Calculated properties

## BN (boron nitride) [F-43m, No. 216], vacant B site complexed with an interstitial H atom (Va_B–H_i), charge +1, spin 3/2, about C3v symmetry, nucleus: B with 4 N at 1.53 to 1.57 Å, 1.53 Å from the atom with the most spin, mean of 6 alike
DD-PBE0 on HSE06 geometries results
remark: a state with opposed spins is lower; not HSE06's ground state
¹¹B Fermi contact term A_iso: -6.93 MHz
axial part b of the boron-11 hyperfine tensor (where A∥ = a + 2b): 1.04 MHz
¹¹B quadrupolar coupling constant C_Q: 0.29 MHz
local spin population from Voronoi analysis: -0.006 electrons